Simulation summary

With r2SCAN, we obtain for TaN (P-6m2) (isostructural with WC, [1-100] shear on (0001), isotropic pressure held at 8 GPa, remaining stresses relaxed, stress and strain in excess of their hydrostatic values) a d(Ta–N) of the most stretched bond at shear strain γ = 0% of 2.210 Å, a d(Ta–N) of the most stretched bond at shear strain γ = 1.4% of 2.226 Å, a d(Ta–N) of the most stretched bond at shear strain γ = 3.5% of 2.252 Å, a d(Ta–N) of the most stretched bond at shear strain γ = 7% of 2.300 Å, a d(Ta–N) of the most stretched bond at shear strain γ = 10.5% of 2.362 Å and a d(Ta–N) of the most stretched bond at shear strain γ = 14% of 2.451 Å.